DFT results

Compound, Case, Theory, Remark, Result
ferromagnetic Ni(100) slab with one Rh-for-Ni substitution 1.7 Å below the surface, -, r2SCAN+rVV10 on rescaled rev-vdW-DF2 geometries, the same calculation in rev-vdW-DF2 missed its lab check on pure metals, E_f(Rh_Ni) vs. solid Rh and FM bulk Ni 0.09 eV; segregation energy ΔE_seg referenced to a like site 5.2 Å beneath the surface (negative values favour this site) 0.01 eV
Hf in place of one Si atom 4.5 Å below the Si-terminated hexagonal MoSi2(10-11) surface, -, RPBE on rescaled rev-vdW-DF2 geometries, the same calculation in rev-vdW-DF2 missed its lab check on pure metals, substitution energy of Hf for Si relative to bulk Hf and bulk Si 1.46 eV
Pt on one top-plane N site of the N-terminated ε-TaN(10-11) surface, Pt displaced from the lattice site after relaxation, BEEF-vdW on rescaled rev-vdW-DF2 geometries, the same calculation in rev-vdW-DF2 missed its lab check on pure metals, "ΔE_sub for Pt replacing N, bulk Pt and gas-phase NH3 − 3/2 H2 references 0.87 eV; segregation energy ΔE_seg referenced to a like site 4.8 Å beneath the surface (negative values favour this site) -5.72 eV"
substitutional H at a lattice site 2.2 Å below the stepped Rh(211) surface, "H displaced to one side of the vacant site, energy includes forming the vacancy", rev-vdW-DF2, this method missed its lab check on pure metals, E_subst(H_Rh) relative to ½ H2(g) and Rh(s) 1.00 eV; segregation energy ΔE_seg referenced to a like site 4.5 Å beneath the surface (negative values favour this site) -0.84 eV
substitutional Nb atom in the top layer of Pd(111), -, RPBE on rescaled rev-vdW-DF2 geometries, the same calculation in rev-vdW-DF2 missed its lab check on pure metals, substitution energy of Nb for Pd relative to bulk Nb and bulk Pd -1.92 eV; segregation energy ΔE_seg referenced to a like site 4.5 Å beneath the surface (negative values favour this site) 0.83 eV
one S_Ti substitutional defect at 4.2 Å depth under the TiN(100) surface, -, rev-vdW-DF2, this method missed its lab check on pure metals, "energy to replace one titanium atom with sulfur, using gaseous H2S minus H2 as the source and solid titanium as the sink 7.61 eV"
Be on Ru's site in amorphous Ru80P20, mean over sites, PBEsol on r2SCAN geometries, not checked against measurements; a learned potential made the glass, energy of substitution with Be and Ru chemical potentials taken from the bulk elements -0.34 eV
substitutional Ta at the Co site 1.9 Å below the Co/Si-terminated CoSi2(110) surface, Ta displaced from the lattice site after relaxation, RPBE on rescaled rev-vdW-DF2 geometries, "the same calculation in rev-vdW-DF2 missed its lab check on pure metals; metastable, as the impurity lies lower away from the site", E_f(Ta_Co) vs. solid Ta and FM bulk Co 1.80 eV
Zn on Cu's site in amorphous Cu50Zr50, mean over sites, RPBE on r2SCAN geometries, not checked against measurements; a learned potential made the glass, energy of substitution with Zn and Cu chemical potentials taken from the bulk elements -0.07 eV
Pd in place of one Co atom 1.9 Å below the ferromagnetic Co(0001) surface, -, r2SCAN+rVV10 on rescaled rev-vdW-DF2 geometries, the same calculation in rev-vdW-DF2 missed its lab check on pure metals, E_f(Pd_Co) vs. solid Pd and FM bulk Co 0.47 eV; segregation energy ΔE_seg referenced to a like site 4.0 Å beneath the surface (negative values favour this site) 0.11 eV
Ta at an Ni site in a-Ni50Zr50, unweighted average over sites, PBEsol on r2SCAN geometries, not checked against measurements; a learned potential made the glass; only 2 sites gave a value, energy of substitution with Ta and Ni chemical potentials taken from the bulk elements 1.79 eV
Ti substituting for one Ni atom at a depth of 1.4 Å in Al-terminated NiAl(100), -, r2SCAN+rVV10 on rescaled rev-vdW-DF2 geometries, "the same calculation in rev-vdW-DF2 missed its lab check on pure metals; the clean slab may be magnetic; metastable, as a structure with a displaced host atom lies lower", E_f(Ti_Ni) vs. solid Ti and FM bulk Ni 1.41 eV
Ge at an Zr site in a-Cu50Zr50, unweighted average over sites, RPBE on r2SCAN geometries, not checked against measurements; a learned potential made the glass; only 1 site gave a value, energy of substitution with Ge and Zr chemical potentials taken from the bulk elements -0.20 eV
H in place of one Mo atom 3.0 Å below the Mo(100) surface, "H sits at the side of the vacancy, whose formation is included", BEEF-vdW on rescaled rev-vdW-DF2 geometries, the same calculation in rev-vdW-DF2 missed its lab check on pure metals, E_subst(H_Mo) relative to ½ H2(g) and Mo(s) 2.45 eV; segregation energy ΔE_seg referenced to a like site 4.6 Å beneath the surface (negative values favour this site) -0.67 eV
Pd substituting for one W atom at a depth of 4.4 Å in W(110), -, rev-vdW-DF2, this method missed its lab check on pure metals, substitution energy of Pd for W relative to bulk Pd and bulk W 1.20 eV
single Ir_Si defect 4.2 Å beneath the Si-terminated TaSi2(10-12) surface, -, rev-vdW-DF2, this method missed its lab check on pure metals, substitution energy of Ir for Si relative to bulk Ir and bulk Si 1.25 eV
Rh in place of one Ru atom 0.8 Å below the stepped Ru(10-15) surface, -, RPBE on rescaled rev-vdW-DF2 geometries, the same calculation in rev-vdW-DF2 missed its lab check on pure metals, substitution energy of Rh for Ru relative to bulk Rh and bulk Ru -0.22 eV; segregation energy ΔE_seg referenced to a like site 3.9 Å beneath the surface (negative values favour this site) -0.21 eV
"Sb_Ru in RuAl(110) (Al/Ru-terminated, site depth 2.1 Å)", -, rev-vdW-DF2, this method missed its lab check on pure metals, "E_subst for Sb replacing Ru, with μ(Sb) = E(SbH3, gas) − (3/2)E(H2, gas) and μ(Ru) = E(solid Ru) per atom -0.42 eV; segregation energy ΔE_seg referenced to a like site 4.2 Å beneath the surface (negative values favour this site) -0.70 eV"
Ir substituting for one Pt atom at a depth of 4.6 Å in Pt(111), -, rev-vdW-DF2, this method missed its lab check on pure metals, substitution energy of Ir for Pt relative to bulk Ir and bulk Pt 0.20 eV
substitutional Sb on the Ti site 1.0 Å below the Si-terminated C49-TiSi2(021) surface, "a < c < b setting, Sb displaced off-site", BEEF-vdW on rescaled rev-vdW-DF2 geometries, "the same calculation in rev-vdW-DF2 missed its lab check on pure metals; the real surface would probably be partly covered by its own adatoms; metastable, as the impurity lies lower away from the site", "E_subst for Sb replacing Ti, with μ(Sb) = E(SbH3, gas) − (3/2)E(H2, gas) and μ(Ti) = E(solid Ti) per atom 0.97 eV"
Re at an Ru site in a-Ru50Zr50, unweighted average over sites, RPBE on r2SCAN geometries, not checked against measurements; a learned potential made the glass, energy of substitution with Re and Ru chemical potentials taken from the bulk elements 0.93 eV
Au at an Cu site in a-Cu50Zr50, unweighted average over sites, r2SCAN meta-GGA, not checked against measurements; a learned potential made the glass, energy of substitution with Au and Cu chemical potentials taken from the bulk elements -0.72 eV
"Zr_Co in CoAl(110) (Al/Co-terminated, site depth 0.2 Å)", -, BEEF-vdW on rescaled rev-vdW-DF2 geometries, the same calculation in rev-vdW-DF2 missed its lab check on pure metals, E_f(Zr_Co) vs. solid Zr and FM bulk Co 0.56 eV; segregation energy ΔE_seg referenced to a like site 4.1 Å beneath the surface (negative values favour this site) -2.18 eV
B at an W site in a-W4N, unweighted average over sites, r2SCAN meta-GGA, not checked against measurements; a learned potential made the glass, energy of substitution with B and W chemical potentials taken from the bulk elements 0.72 eV
Nb in place of one Ni atom 1.6 Å below the Ni/Si-terminated NiSi(010) surface, axes b < a < c, RPBE on rescaled rev-vdW-DF2 geometries, "the same calculation in rev-vdW-DF2 missed its lab check on pure metals; metastable, as a structure with a displaced host atom lies lower", E_f(Nb_Ni) vs. solid Nb and FM bulk Ni 0.78 eV; segregation energy ΔE_seg referenced to a like site 5.0 Å beneath the surface (negative values favour this site) -1.04 eV
"Ge_Ti in TiSi(210) (Si/Ti-terminated, site depth 5.1 Å)", "b shortest, a longest axis (b < c < a)", r2SCAN+rVV10 on rescaled rev-vdW-DF2 geometries, the same calculation in rev-vdW-DF2 missed its lab check on pure metals, substitution energy of Ge for Ti relative to bulk Ge and bulk Ti 4.55 eV
Bi at an Ta site in a-Cu50Ta50, unweighted average over sites, RPBE on r2SCAN geometries, not checked against measurements; a learned potential made the glass; only 2 sites gave a value, energy of substitution with Bi and Ta chemical potentials taken from the bulk elements 1.28 eV
Ir in place of one Rh atom 0.5 Å below the Si-terminated MnP-type RhSi(011) surface, axes b < a < c, BEEF-vdW on rescaled rev-vdW-DF2 geometries, the same calculation in rev-vdW-DF2 missed its lab check on pure metals, substitution energy of Ir for Rh relative to bulk Ir and bulk Rh 0.25 eV; segregation energy ΔE_seg referenced to a like site 3.3 Å beneath the surface (negative values favour this site) 0.03 eV
substitutional Nb at a lattice site 2.2 Å below the stepped Ir(211) surface, -, r2SCAN+rVV10 on rescaled rev-vdW-DF2 geometries, the same calculation in rev-vdW-DF2 missed its lab check on pure metals, substitution energy of Nb for Ir relative to bulk Nb and bulk Ir -2.48 eV; segregation energy ΔE_seg referenced to a like site 4.6 Å beneath the surface (negative values favour this site) -0.50 eV